DFT results

We ran r²SCAN on Y8IrGa2 (space group C2/m) and found that its permittivity at 633 nm (ε1) is -1.4 and its permittivity at 633 nm (ε2) is 19.